Calculated properties

| crystal | space group | method | bulk modulus [GPa] |
|---|---|---|---|
| La3AsPO | P21/m | r²SCAN+rVV10 | 62 |
| Sc2V3Si4 | P21/c | r²SCAN | 139 |
| Hf3Ni3As4 | I-43d | r²SCAN | 156 |
| Cu2CdGeTe3Se | Cm | r²SCAN+rVV10 | 57 |
| LaVN3 | P1 | r²SCAN | 130 |
| Ca4In3Ge | P4/mmm | r²SCAN | 40 |
| Na2Y(CO3)2(OH) | C2/c | r²SCAN+rVV10 | 53 |
| MgTiPd2 | P4/mmm | r²SCAN | 107 |
| Y3Rh2Sn | P4/mmm | r²SCAN | 90 |
| Co2Ni | I4/mmm | r²SCAN | 213 |
| Sc2Ir5GaSi2 | P4/mbm | r²SCAN | 222 |
| CuScTe2 | P3m1 | r²SCAN+rVV10 | 62 |
| HgAs2 | C2/m | r²SCAN+rVV10 | 39 |
| Ca4RhZn | C2/c | r²SCAN | 29 |
| Ba5Pt2Ge | I4/mcm | r²SCAN | 30 |
| SrNi12B6 | R-3m | r²SCAN | 187 |